DFT results

When the (101) tetragonal SiS2 surface [I-42d] (half a layer of S termination above S and Si, from the bulk band edges) is calculated with DFT-HSE06, the ionization energy is 8.55 eV. When a F-for-Se substitution in ordered CdTe0.75Se0.25 [R3m] is calculated with r²SCAN+rVV10 with HSE06 band edges, the (+/−) transition level above the valence band is 1.05 eV and the (+/−) transition level below the conduction band is 0.14 eV. When a defect pair of an Y-for-Ca substitution and an interstitial H atom in CaF2 [Fm-3m] is calculated with DFT-r2SCAN (remark: Y_Ca–H_i(+2) is lower with its parts further apart), the (2+/0) transition level above the valence band is 4.19 eV. When a Sb vacancy in Cs3Al2Sb3 [P2_1/m] (site 2e at 0.68 0.25 0.27) is calculated with DD-RSH-CAM (remark: further charges may be stable), the (3+/2+) triple donor level above the valence band is 0.11 eV, the (3+/2+) triple donor level below the conduction band is 1.35 eV, the (2+/+) double donor level above the valence band is 0.15 eV and the (2+/+) double donor level below the conduction band is 1.30 eV. We ran DFT-r2SCAN on a defect pair of a B-for-Si substitution and a C-for-Si substitution in zinc blende Si0.5Ge0.5 [F-43m] (an ordered alloy) (remark: B_Si–C_Si(-1) can rearrange into a lower defect; B_Si(-1) can rearrange into a lower defect; C_Si(0) can rearrange into a lower defect) and found that its binding energy for B_Si′ + C_Si^× -> (B_Si–C_Si)′ (isolated defects minus complex) is -0.11 eV. We ran DFT-HSE06 on Zr on La's site in LaLuO3 [Pnma] and found that its (+/0) donor level above the valence band is 4.86 eV, its (+/0) donor level below the conduction band is 1.51 eV, its (2−/3−) triple acceptor level above the valence band is 5.67 eV and its (2−/3−) triple acceptor level below the conduction band is 0.69 eV. When the (011) SrAu2 surface [Imma] (SrAu termination above Au) is calculated with DFT-r2SCAN, the surface energy σ is 0.63 J/m2. When the (011) surface of SrSbF5 [Pbcm] (ending in F over 2 F, from the bulk band edges) is calculated with DFT-HSE06, the ionization energy is 7.75 eV. We ran DFT-r2SCAN on the (01-12) surface of Hf3TaC4 [R-3m] (ending in half a plane of Hf over 2 C) and found that its mean tensile surface stress (τ11 + τ22)/2 is 0.4 N/m. When N on O's site in Ba2GaNbO6 [Fm-3m] is calculated with r²SCAN with HSE06 band edges, the zero-phonon line for electron capture in charge state 0 is 3.09 eV, the Franck–Condon shift for electron capture at charge 0 is 1.13 eV, the average phonon energy ⟨ħω⟩ for electron trapping at a defect of charge 0 is 56 meV, the lower bound on the Huang–Rhys factor S for electron capture in charge state 0 is 20.1, the configuration-coordinate crossing-point barrier for electron capture by the 0 charge state is 0.85 eV and the free-to-bound emission peak (radiative electron capture, initial q = 0) is 1.96 eV. When a Ba vacancy in Ba2GeTe2Se2 [P2_1/m] (site 2e at 0.23 0.25 0.56) is calculated with r²SCAN+rVV10 with HSE06 band edges, the (−/2−) double acceptor level above the valence band is 0.60 eV and the (−/2−) double acceptor level below the conduction band is 0.95 eV. When an isolated Fe impurity in Ti3TaN4 [Pm-3m] is calculated with DFT-r2SCAN (remark: it replaces Ta), the ΔH_soln (at solute saturation) is 0.29 eV, the ΔV is -2.0 Å³ per solute atom and the μ_solute is 3.2 μB.